DFT results

Cu2SiTe3 (Cc) by r2SCAN+rVV10 → lattice thermal conductivity along the most conductive direction at room temperature (BTE, r2SCAN) 7.17 W m-1 K-1
Y3GaO6 (No. 36), temperature: 300, grain: 1 by DFT (r2SCAN) → lattice thermal conductivity along the most conductive direction at room temperature (BTE, r2SCAN) 7.20 W m-1 K-1, directionally averaged lattice thermal conductivity κl at room temperature for a monoisotopic composition (Peierls–Boltzmann equation, r2SCAN) 5.71 W m-1 K-1, four-phonon (4ph) share of scattering among the phonons responsible for heat transport at room temperature from the Peierls–Boltzmann equation in r2SCAN 5.0 %, phonon mean free path at 50% cumulative lattice thermal conductivity at room temperature (BTE, r2SCAN) 51.5 nm, κph,a (300 K, r2SCAN BTE) 5.55 W m-1 K-1, κL along b at room temperature (r2SCAN, phonon BTE) 4.36 W m-1 K-1
Mg4CdSe5 (No. 36), temperature: 300 by DFT (r2SCAN) → lattice thermal conductivity along the most conductive direction at room temperature (BTE, r2SCAN) 7.82 W m-1 K-1, directionally averaged lattice thermal conductivity κl at room temperature for a monoisotopic composition (Peierls–Boltzmann equation, r2SCAN) 6.45 W m-1 K-1, four-phonon (4ph) share of scattering among the phonons responsible for heat transport at room temperature from the Peierls–Boltzmann equation in r2SCAN 14.8 %, phonon mean free path at 50% cumulative lattice thermal conductivity at room temperature (BTE, r2SCAN) 114.0 nm, κph,a (300 K, r2SCAN BTE) 4.89 W m-1 K-1, κL along b at room temperature (r2SCAN, phonon BTE) 5.90 W m-1 K-1
Ba2La2O5 (No. 64) by DFT (r2SCAN) → lattice thermal conductivity along the most conductive direction at room temperature (BTE, r2SCAN) 1.94 W m-1 K-1
LaSiBO5 (No. 144) by DFT (r2SCAN) → lattice thermal conductivity along the most conductive direction at room temperature (BTE, r2SCAN) 5.30 W m-1 K-1
BaZn2O3 (No. 71) by DFT (r2SCAN) → lattice thermal conductivity along the most conductive direction at room temperature (BTE, r2SCAN) 4.32 W m-1 K-1
Cu2CdIn2S5 (No. 8), temperature: 300 by DFT (r2SCAN) → lattice thermal conductivity along the most conductive direction at room temperature (BTE, r2SCAN) 6.61 W m-1 K-1, directionally averaged lattice thermal conductivity κl at room temperature for a monoisotopic composition (Peierls–Boltzmann equation, r2SCAN) 6.03 W m-1 K-1, four-phonon (4ph) share of scattering among the phonons responsible for heat transport at room temperature from the Peierls–Boltzmann equation in r2SCAN 21.3 %, phonon mean free path at 50% cumulative lattice thermal conductivity at room temperature (BTE, r2SCAN) 150.1 nm, κph,a (300 K, r2SCAN BTE) 5.84 W m-1 K-1, κL along b at room temperature (r2SCAN, phonon BTE) 6.61 W m-1 K-1
Al2Se3 (Cc) by DFT (r2SCAN) → lattice thermal conductivity along the most conductive direction at room temperature (BTE, r2SCAN) 6.94 W m-1 K-1
Mg2BN2Br (No. 15) by DFT (r2SCAN) → lattice thermal conductivity along the most conductive direction at room temperature (BTE, r2SCAN) 4.79 W m-1 K-1
Na3AlP2 (No. 72) by DFT (r2SCAN) → lattice thermal conductivity along the most conductive direction at room temperature (BTE, r2SCAN) 1.97 W m-1 K-1
CuIn3Sb2Te2 (No. 115) by r2SCAN+rVV10 → lattice thermal conductivity along the most conductive direction at room temperature (BTE, r2SCAN) 7.62 W m-1 K-1
La2TeS2 (P-3m1) by DFT (r2SCAN) → lattice thermal conductivity along the most conductive direction at room temperature (BTE, r2SCAN) 4.46 W m-1 K-1